First-principles data

PET-OMat-S (machine-learned potential) run on FeMo2 [P-3m1, No. 164], P-3m1 order with 67% unlike pairs finished: relative energy taking the P-3m1 atomic ordering with 50% unlike-species pairs as zero = 3.546 meV per atom